DFT results

Formula  Space group  Case  Theory  Remark  γ_surf [J/m^2]
(112̄0) Co5 Fe1 Pd2 surface  P3m1, no. 156  thickness t = 6.4 Å  HSE12  doubtful: it includes the strain energy of another functional's geometry  1.6
(100) La1 O1 P1 Zn1 surface  P4/nmm, no. 129  thickness t = 8.0 Å  BEEF-vdW  doubtful: it includes the strain energy of another functional's geometry  0.9
(112̄0) Al2 Ba2 Pt1 surface  R3̄m, no. 166  thickness t = 4.3 Å  PET-OMAD-S (machine-learned potential)  -  0.6
BaZrN2  P4/nmm  (100) surface, 8.3 Å film  LDA  doubtful: it includes the strain energy of another functional's geometry  1.1
(010) Al4 Co1 Cu5 surface  C2/m, no. 12  thickness t = 7.9 Å  PET-OMat-S (machine-learned potential)  -  1.4
Fe2PtNi  R-3m  (11-20) surface, 3.9 Å film  GGA-PBEsol  -  2.3
(101) Br4 Cu2 Zn1 surface  I4̄2m, no. 121  thickness t = 10.0 Å  HSE06  -  0.1
(112̄0) As2 In5 N2 P1 surface  R3m, no. 160  thickness t = 3.9 Å  HSE06  doubtful: it includes the strain energy of another functional's geometry  0.3
(100) Co1 Si1 Y1 surface  P4/nmm, no. 129  thickness t = 9.8 Å  HSE06  doubtful: it includes the strain energy of another functional's geometry  1.8
Hf5C4N  I4/m  (001) surface, 4.6 Å film  r²SCAN  -  2.0
(101̄1) Ag1 W6 surface  R3̄, no. 148  thickness t = 7.8 Å  HSE06  doubtful: it includes the strain energy of another functional's geometry  3.5
(0001) Ag1 Au2 Zn4 surface  R3̄m, no. 166  thickness t = 13.8 Å  GGA-PBEsol  -  1.0
(100) Ag3 Sn1 surface  I4/mmm, no. 139  thickness t = 4.2 Å  PET-MAD-S 1.6 (machine-learned potential)  -  0.8
Ag8In3  C2/m  (110) surface, 11.2 Å film  HISS  doubtful: it includes the strain energy of another functional's geometry  0.9
(010) C4 Hf2 Nb1 W1 surface  C2/m, no. 12  thickness t = 7.9 Å  GGA-PBEsol  -  3.4
(100) Al11 Cu1 surface  C2/m, no. 12  thickness t = 14.5 Å  SevenNet-l3i5 (machine-learned potential)  -  0.6